Calculated properties

m-phase Hf$_{0.5}$Zr$_{0.5}$O$_2$ (P21/c) containing gallium at 9.38% and vanadium at 9.38% of all cations, zero stress, one Hf$_{13}$Zr$_{13}$Ga$_3$V$_3$O$_{64}$ special quasirandom structure (SQS)
functional: r2SCAN+rVV10
mean bond length of Ga: 1.948 Å

Ga-doped m-ZrO$_2$ (P21/c), 6.25 cat% Ga, with 1.56% compensating O vacancies, on a (111) polar-phase template at +2% epitaxial strain, in its own energetically favored orientation, one Zr$_{30}$Ga$_2$O$_{63}$ quasirandom configuration
functional: r2SCAN+rVV10
mean bond length of Ga: 1.993 Å
mean bond length of Zr: 2.134 Å